r2SCAN+rVV10 gives Ta2NiS4 (space group #164) a formation energy of -1.05 eV per atom.
r2SCAN meta-GGA gives K3TbCl6 (space group #14) a formation energy of -2.45 eV per atom.
r2SCAN meta-GGA predicts that Ag5Zn4In (space group #123) has a formation energy of -0.02 eV per atom.
HSE06 hybrid DFT predicts that CuGa2AsTe2 (space group #119) has a formation energy of -0.42 eV per atom.
r2SCAN meta-GGA gives Ta2Ni3S8 (space group Pbam) a formation energy of -0.87 eV per atom.
r2SCAN meta-GGA predicts that Hf3TiIn2C2 (space group #156) has a formation energy of -0.80 eV per atom.
r2SCANh gives LiTa3O8 (space group #15) a formation energy of -3.05 eV per atom.
r2SCAN meta-GGA gives La2Ni3 (space group #64) a formation energy of -0.27 eV per atom.
r2SCAN meta-GGA gives La7Pd3 (space group #186) a formation energy of -0.54 eV per atom.
r2SCAN meta-GGA predicts that delta′-strontium metasilicate has a formation energy of -3.25 eV per atom. In experiments on SrSiO3 (C2/c), the formation enthalpy is -1633.9 kJ/mol (298 K).
r2SCAN meta-GGA predicts that Ba2CaBi2 (space group #62) has a formation energy of -1.07 eV per atom.
r2SCAN meta-GGA gives SrAgGe2 (space group #62) a formation energy of -0.43 eV per atom.
r2SCAN meta-GGA gives AgMg2InSe4 (space group #8) a formation energy of -0.98 eV per atom.
r2SCAN+rVV10 gives ordered Mg0.25Cd0.75S (space group #215) a formation energy of -1.00 eV per atom.
r2SCAN meta-GGA predicts that ordered Hg0.2Cd0.8Te (space group #160) has a formation energy of -0.49 eV per atom.
r2SCAN meta-GGA predicts that La2SbO (space group P4/nmm) has a formation energy of -2.34 eV per atom.
r2SCAN meta-GGA predicts that Hf4ZrN5 (space group I4/m) has a formation energy of -1.90 eV per atom.
r2SCAN meta-GGA predicts that BaGaGe (space group P63/mmc) has a formation energy of -0.65 eV per atom.
r2SCAN meta-GGA predicts that Sc5AsSe5 (space group #12) has a formation energy of -1.89 eV per atom.
r2SCAN meta-GGA predicts that Sr2Mg2Cd15 (space group R-3m) has a formation energy of -0.19 eV per atom.
r2SCAN meta-GGA predicts that β-nickel monoaluminide has a formation energy of -0.68 eV per atom. In the lab, it shows a formation enthalpy of -118.5 kJ/mol (β).
r2SCANh gives orthorhombic lanthanum rhodate a formation energy of -2.44 eV per atom.
HSE06 hybrid DFT predicts that Sc3MoN4 (space group #217) has a formation energy of -1.70 eV per atom.
r2SCAN meta-GGA gives Y3IrO6 (space group R-3) a formation energy of -3.05 eV per atom.